DFT results

Task: estimate the r²SCAN result for zirconium orthogermanate in I4$_{1}$/a.
Answer: ΔE$_{f}$ -2.80 eV atom⁻¹

Task: estimate the r2SCAN+rVV10 result for Fm-3m K2PdCl6(111) on P63/mmc MoTe2(0001).
Answer: ideal work of separation 0.290 J m⁻², shortest film–substrate distance 3.71 Å and interface dipole (ID) 0.978 eV

Q: What does r2SCAN+rVV10 give for tetragonal SrHBr(001) on a trigonal CaO$_{2}$H$_{2}$(0001) substrate?
A: The ideal work of separation is 0.195 J m⁻², the shortest film–substrate distance is 2.64 Å and the interface dipole (ID) is 0.101 eV.

Task: estimate the r2SCAN+rVV10 result for Fm-3m HfN(100) on Im-3m Na(100), fit 2.
Answer: ideal work of separation 0.821 J m⁻², shortest film–substrate distance 2.55 Å and contact potential difference -0.494 eV

Q: What does r2SCAN+rVV10 give for hexagonal YB$_{2}$(10$\bar{1}$1) on an orthorhombic LaYO$_{3}$(100) substrate?
A: The shortest film–substrate distance is 1.46 Å and the interface dipole (ID) is 1.38 eV.

Q: What does r2SCAN+rVV10 give for Fm-3m K2O(111) on Fd-3m Si(100), fit 3?
A: The ideal work of separation is 1.85 J m⁻², the shortest film–substrate distance is 1.65 Å and the interface dipole (ID) is -4.94 eV.

Task: estimate the r2SCAN+rVV10 with HSE06 band edges result for CaF$_{2}$(111) with a Ti(0001) overlayer.
Answer: E$_{c}$ − E$_{F}$ at the interface 2.46 eV

Q: What does HSE06 with r2SCAN's spin-orbit shift give for the 2D heterostructure W$_{0.75}$Mo$_{0.25}$Se$_{2}$/WTe$_{2}$?
A: The theoretical band gap E$_{g}$ of the bottom layer is 1.14 eV and the theoretical band gap E$_{g}$ of the top layer is 1.74 eV.

Q: What does r2SCAN+rVV10 with HSE06 band edges give for tetragonal BaTe$_{3}$(101) grown on tetragonal SrS$_{2}$(100)?
A: The VBO (film relative to the substrate) is -0.170 eV and the CBO (film relative to the substrate) is -1.16 eV.

Task: estimate the r2SCAN+rVV10 with HSE06 band edges result for LaOBr(001) with a Rh(111) overlayer.
Answer: E$_{c}$ − E$_{F}$ at the interface 1.71 eV

Task: estimate the r2SCAN+rVV10 result for cubic PbS(100) on an InSe(0001) [P$\bar{6}$m2] substrate, fit 2.
Answer: ideal work of separation 0.309 J m⁻², shortest film–substrate distance 3.42 Å and interface dipole (ID) -0.116 eV

Task: estimate the HSE06 + spin-orbit coupling result for Ga$_{0.75}$Al$_{0.25}$N/In$_{0.25}$Al$_{0.125}$Ga$_{0.625}$N on ZnO(10$\bar{1}$0) (remark: this method failed a lab check: barrier for holes).
Answer: VBO (first layer relative to the second layer) -0.234 eV

Task: estimate the r2SCAN+rVV10 with HSE06 band edges result for cementite-type Cr$_{3}$C(010)/cubic AlAs(110) (remark: this method failed a lab check: a barrier's change between two metals on one substrate).
Answer: E$_{c}$ − E$_{F}$ at the interface 0.687 eV and E$_{F}$ − E$_{v}$ at the interface 1.29 eV

Q: What does r2SCAN+rVV10 with HSE06 band edges give for the 2D heterostructure WTeSe/PtSe$_{2}$?
A: The CBO (top layer relative to the bottom layer) is 0.165 eV.

Task: estimate the r2SCAN+rVV10 result for cubic InP(100) on a monoclinic Li$_{3}$TaO$_{4}$(001) substrate.
Answer: ideal work of separation 0.909 J m⁻², shortest film–substrate distance 2.14 Å and interface dipole (ID) 0.433 eV

Task: estimate the r²SCAN result for TiNi$_{6}$Cu in P4/mmm.
Answer: W$_{adh}$ with Mg(0001) (DFT, r²SCAN) 2.53 J m⁻²